According to HSE06 hybrid DFT, LaCu₂ (P6/mmm, No. 191) (r2SCAN-optimized geometry) has a vF (Fermi-surface average) of 7.30 ×10⁵ m/s.
According to rev-vdW-DF2, Co(CH3CH(CH2)CH3)Cl adsorbed on Al/Co-terminated CoAl(110) (remark: this method missed its lab check; the program warned about an electronic state) has an energy of formation from Co(s), CH₄(g), HCl(g) and H₂(g) of 1.79 eV.
According to r2SCAN meta-GGA, an Au-for-C substitution in 4H-silicon carbide (P6₃mc, No. 186) (polytype 4H, h site of the C sublattice, defect charge +1) has a minimum principal value of the onsite force-constant tensor Φii of the gold atom of 16.5 eV/Å², an on-site force constant of Au along the intermediate principal axis of 16.5 eV/Å² and a maximum principal value of the onsite force-constant tensor Φii of the gold atom of 29.4 eV/Å².
According to ωB97M-V//ωB97X-D3(BJ), the gas-phase dissociative electron attachment e⁻ + Mo(NCMe) → Mo⁻ + MeCN (NCMe: acetonitrile) (remark: not checked against measurements) has a thermochemical threshold Eth(0 K) of -0.04 eV.